We ran r2SCAN on Ga7 Pt1 Sr2 [P-4m2] and found that its colour CIELAB (L*) is 82, its colour CIELAB (a*) is -3, its colour CIELAB (b*) is 2 and its colour CIELAB (C*) is 3.